formula	symmetry	case	method	remark	result	experiment
Ba2 O1 S1	Cc	-	r2SCAN meta-GGA	-	volume 29 Å³/atom	-
Cr3Ge	Pm-3n	-	mBEEF	-	volume 11 Å³/atom	-
Fe6 Ga1 Ta1	P4/mmm	uniaxial strain ε = +1.5% along [001]	DFT (PBEsol)	-	lattice constant a 3.530 Å; lattice constant c 7.705 Å; density 10.13 g/cm³; mean distance to the nearest neighbour 2.496 Å; shortest distance from Ta to its first shell of neighbours 2.496 Å; longest distance from Ta to its first shell of neighbours 2.677 Å	-
Cd4 S1 Te3	P3m1	-	GAM	-	formation energy -0.4 eV/atom	-
Ag1 F1 Pb1 Se1	P4/nmm	+2% (001) biaxial strain	r2SCAN meta-GGA	doubtful: two programs disagree under PBEsol	mean electron effective mass 0.80 m_e	-
Freon 12	Fdd2	-	PBEsol+D3(BJ)	-	volume 18 Å³/atom	-
As1 Au3 S2 Se1	Cm	-	optB88-vdW	-	lowest optical phonon at the zone centre (negative if imaginary) -63.48 cm⁻¹	-
alpha-stannous sulfide	-	(001) biaxial strain, ε∥ = +1.6%, ε⊥ = 0	DFT (PBEsol)	doubtful: it relaxed to a cell whose proportions differ from the given one's by over 8%	hole mass (harmonic mean over directions) 0.252 m_e; energy relative to the unstrained cell 3.206 meV/atom; mean in-plane stress, positive in tension 1.363 GPa	unstrained SnS (orthorhombic, Pnma): hole mass = 0.95 m_e (density-of-states)
Cd2 Ru1 Zr6	P-62m	-	OFR2	-	density of states within about 0.2 eV of the Fermi level 1.155 states/eV per atom	-
Cd1 Pb1 Te2	P-4m2	-	DFT (PBEsol)	-	volume 40 Å³/atom	-
α-TiPt	-	(100) biaxial strain, ε∥ = +2%, ε⊥ = 0	DFT (PBEsol)	-	density of states within about 0.2 eV of the Fermi level 1.076 states/eV per atom; mean Fermi velocity 3.033 10⁵ m/s; energy relative to the unstrained cell 16.45 meV/atom; mean in-plane stress, positive in tension 8.560 GPa	-
CoPb8	P-62m	-	DFT (PBEsol)	-	volume 27 Å³/atom	-
As2 Cr1 Se6	R3	+0.8% (0001) biaxial strain	HSE06 hybrid DFT	-	calculated band gap 0.0 eV	-
elemental silicon-V	-	input structure: Cmcm, No. 63	r²SCAN+D4	doubtful: differences from other cells or methods may come from unequal k-meshes, smearings or other settings	reflectance at 589 nm 60.30 %; refractive index at 589 nm 2.984; extinction coefficient at 589 nm 3.768	Si (Fd-3m): refractive index = 3.4 (infrared)
Sn4SSeTe2	Cmmm	at 4 GPa	N12	-	volume 27 Å³/atom	-
Cd3 Cr1	Pm-3m	-	MACE-MPA-0 (machine-learned potential)	not the ground state; without LO-TO splitting	highest zone-center phonon frequency 139 cm-1	-
Cd1 Fe1 Si5	Ama2	-	DFT-LDA	-	density of states within about 0.4 eV of the Fermi level 0.493 states/eV per atom	-
Mg2Y3	P4/mmm	at 6 GPa	OFR2	-	density of states within about 0.2 eV of the Fermi level 1.193 states/eV per atom	-
Rb2SiSb2	Ibam	-	r2SCAN meta-GGA	-	mean electron effective mass 0.96 m_e	-
F2 Fe1 S6	P-1	magnetic ordering: ferromagnetic	r²SCAN+rVV10	doubtful	hole mass (harmonic mean over directions) 2.758 m_e	-
In4N3P	R3m	-	DFT (PBEsol)	-	volume 18 Å³/atom	-
Fe13 Ge3	Pm-3m	uniaxial strain ε = +1.5% along [110]	HSEsol	-	net magnetic moment 2.3 μB/atom	-
Al1 Ga7 N8	Cm	P = 8 GPa	DFT (PBEsol)	-	volume 11 Å³/atom	-
Hf1 Se2 Sn1 Te2	Pm	-3% (001) biaxial strain	SCAN	-	density of states within about 0.4 eV of the Fermi level 0.251 states/eV per atom	-
rhenium(VI) fluoride	R-3	-	DFT-LDA	-	net magnetic moment 0.1 μB/atom	-
Fe5 Sc1 Ta4	P4/mmm	-	optB88-vdW+SOC	-	net magnetic moment 0.3 μB/atom	-
C1 Si7	Pm	P = 5 GPa	r2SCAN meta-GGA	-	density of states within about 0.2 eV of the Fermi level 0.058 states/eV per atom	-
manganese silicon nitride	P63/mmc	keeping the MnCN2 lattice	HISS	-	net magnetic moment 1.2 μB/atom	-
Co4 Ni3 Pd3	P3m1	uniaxial strain ε = -1% along [11-20]	HISS	-	density of states within about 0.2 eV of the Fermi level 0.261 states/eV per atom; spin polarisation near the Fermi level -20.53 %; largest spin moment on one atom 2.097 μB	-
Li1 O4 Sc1 Zn2	Aem2	-	HSE06 hybrid DFT	-	density 4.212 g/cm³; mean distance to the nearest neighbour 1.960 Å; lattice constant a 6.559 Å; lattice constant b 6.544 Å; lattice constant c 9.061 Å	-
Ba4PtPd	C2/m	-	PET-OMat-S (machine-learned potential)	-	formation energy -0.5 eV/atom	-
γ-MnS	P63mc	spins up-up-down-down	r2SCAN meta-GGA	-	largest spin moment on one atom 4.268 μB; energy relative to the parallel start -64.38 meV per Mn atom	MnS (wurtzite, P63mc): ordered moment = 5 μB (for Mn)